Calculated properties

TaH₃ adsorbed on the nitrogen-terminated (101̄1) face of epsilon-phase TaN by optB88-vdW//rev-vdW-DF2 (remark: the same calculation in rev-vdW-DF2 missed its lab check) → ΔE_f vs. Ta(s) and H₂(g) -1.23 eV
Al(acac)(CH₃) adsorbate on the (111) facet of rhodium, acac: acetylacetonate by rev-vdW-DF2 (remark: this method missed its lab check) → formation energy w.r.t. Al(s) + CH₄(g) + H₂O(g) + H₂(g) 1.76 eV
Al(iPr-amd) adsorbed on Cu(111), iPr-amd: N,N'-diisopropylacetamidinate by r2SCAN+rVV10//rev-vdW-DF2 (remark: the same calculation in rev-vdW-DF2 missed its lab check) → formation energy w.r.t. Al(s) + CH₄(g) + NH₃(g) + H₂(g) 5.09 eV
Cu(CH3C(CH2)CH3) adsorbed on Al-terminated θ-CuAl2(001) by rev-vdW-DF2 (remark: this method missed its lab check) → ΔE_f (vs. Cu(s), CH₄(g), H₂(g)) 2.68 eV
substitutional N at the O site in amorphous InGaZnO₄ quenched at 270 K/ps, averaged over sites, E_F = CBM, ½N₂ and ½O₂ references by r2SCAN meta-GGA (remark: a learned potential made the glass; not checked against measurements, and a related check on crystals missed; a single hole may be bound too weakly) → defect formation energy E^f[X^q] for q = 0 4.64 eV
Sc(CH₃CH(CH₂)CH₃)I2 on Al/Sc-terminated Al₃Sc(111) by RPBE//rev-vdW-DF2 (remark: the same calculation in rev-vdW-DF2 missed its lab check) → formation energy w.r.t. Sc(s) + CH₄(g) + HI(g) + H₂(g) -1.13 eV
N_O in amorphous In-Ga-Zn-O (In:Ga:Zn = 1:2:1), parent site O, CN = 3: Ga 1.86 Å, In 2.06 Å, In 2.16 Å, Fermi level: CBM, references: ½N₂, ½O₂ by HSE06 hybrid DFT (remark: a learned potential made the glass; not checked against measurements, and a related check on crystals missed; a single hole may be bound too weakly; one site in one model; may include the glass's own relaxation) → defect formation energy E^f[X^q] for q = 0 4.65 eV
Ru(chd) adsorbed on Al-terminated RuAl(100), chd: 1,3-cyclohexadiene by optB88-vdW//rev-vdW-DF2 (remark: the same calculation in rev-vdW-DF2 missed its lab check) → ΔE_f (vs. Ru(s), CH₄(g), H₂(g)) 5.32 eV
Si-terminated TiSi(210) slab with SiH₃SiH₂SiH₂ adsorbed (bulk axes b < c < a) by optB88-vdW//rev-vdW-DF2 (remark: the same calculation in rev-vdW-DF2 missed its lab check; an adsorbate has partly split) → E_form using SiH₄ gas and H₂ gas as references -2.04 eV
N_O in amorphous In-Ga-Zn-O (In:Ga:Zn = 5:1:6), in place of an O atom that had three In neighbors at 2.14, 2.20 and 2.21 Å, Fermi level at the bottom of the conduction band, with 1/2 N₂ and 1/2 O₂ as references by HISS (remark: a learned potential made the glass; not checked against measurements, and a related check on crystals missed; a single hole may be bound too weakly; one site in one model) → defect formation energy E^f[X^q] for q = 0 5.05 eV
CHCCC adsorbed on Mo(110) by rev-vdW-DF2 (remark: this method missed its lab check) → E_form using CH₄ gas and H₂ gas as references 3.58 eV
TaHBr₄ on the Al-terminated (110) surface of Al₃Ta by r2SCAN+rVV10//rev-vdW-DF2 (remark: the same calculation in rev-vdW-DF2 missed its lab check) → ΔE_f (vs. Ta(s), HBr(g), H₂(g)) -6.02 eV